Computed values

Ge2ZrTiO6 in P4mm was studied in HSE06 hybrid DFT, where its calculated minimum direct energy gap equals 3.611 eV. GaIn2PAs2 in P3m1 was studied in GGA-PBEsol, where its bulk elastic modulus equals 62 GPa. A-type Y2O3 (-1% isotropic strain within the (10-10) plane) was studied in GGA-PBEsol, where its wavenumber of the lowest-lying optical phonon at the Brillouin zone centre (negative if imaginary) equals 142.2 cm^-1. ZrTi2VC4 in Pmmm (-1.2% biaxial strain in the (001) plane) was studied in GGA-PBEsol, where its density of states N(E) averaged over approximately EF ± 0.2 eV equals 0.313 states/eV per atom. Within GGA-PBEsol, Ni3Fe in R-3m (ε_[11-20] = +1%, uniaxial) is found to have a c lattice constant of 24.15 Å, a density of 9.094 g cm⁻³, an average nearest-neighbor distance of 2.456 Å, a minimum first-shell coordination distance d_min of Fe of 2.456 Å, a maximum first-shell bond length around iron of 2.482 Å and a mean transverse strain ε_trans of -0.294 %. Ag5FBr4 in I4/mmm was studied in PET-MAD-S 1.6 (machine-learned potential), where its cell volume per atom equals 23.8 Å3/atom. TaW5N6 in C2/m was studied in DFT-LDA, where its density equals 16.48 g cm⁻³, its average nearest-neighbor distance equals 2.165 Å, its lattice constant a equals 14.69 Å, its lattice parameter b equals 2.834 Å, its c lattice constant equals 5.731 Å and its interaxial angle β in the conventional cell equals 90.00 deg. Within GGA-PBEsol, BAlNAs in Pmc21 (on the lattice of BAlNP) is found to have a bulk elastic modulus of 202 GPa.